Calculated properties

Crystal, Symmetry, System, Functional, Remark, Energy relative to the ferromagnetically initialized state [meV per Mn atom]
MnN₂Se₂, C2/m, ++− spin pattern, rev-vdW-DF2, doubtful, 0.364
FeB-type MnB, Pnma, spins up-up-down-down, SOGGA, doubtful: it includes the strain energy of another functional's geometry, 64.05
Ge₂MnSe₄, C2/m, ++− spin pattern, optB86b-vdW, doubtful, 4.743
zirconium manganese germanide (ZrMn₆Ge₆), P6/mmm, magnetic moments in a 120° arrangement, HSE06, doubtful, 4.877
Sc-Ti-Mn compound ScTiMn₄, F-43m, moments at tetrahedral angles, BLYP, doubtful, 15.53
Mn-Co-Sn compound MnCoSn₂, P6/mmm, ++− spin pattern, PBEsol+SOC, doubtful, 106.5
potassium sodium manganese chloride (KNaMnCl₆), C2, ++− spin pattern, PBEsol+U, doubtful, 0.607
manganese molybdenum arsenide (MnMoAs₂), Pmn2₁, ↑↓↑↓ spin order, HSE06, doubtful, 249.5
RhMnAsO, Pmmn, ↑↓↑↓ spin order, LDA, doubtful, -29.78
Mn-Pd-Bi compound MnPd₅Bi, P4/mmm, ++− spin pattern, LDA (VWN), doubtful, 40.49
manganese palladium phosphide (MnPdP), Pmmn, ↑↓↑↓ spin order, LDA, doubtful: it includes the strain energy of another functional's geometry, 152.9
manganese tin antimonide (Mn₄SnSb₃), P-6m2, ++− spin pattern, PBEsol, doubtful, 54.78
Ta-Mn-Co compound TaMnCo₂, P4/mmm, ++− spin pattern, PBEsol, doubtful, 43.05
manganese palladium antimonide (MnPdSb₄), P2/m, magnetic ordering: 90° spiral, HSE06, doubtful: it includes the strain energy of another functional's geometry, 3.260
Zr-Mn-In compound ZrMn₄In, F-43m, moments at tetrahedral angles, r2SCAN, doubtful, 38.91
Cu3Au-type Pt₃Mn, -, ↑↑↓↓ spin order, BEEF-vdW, doubtful, 17.01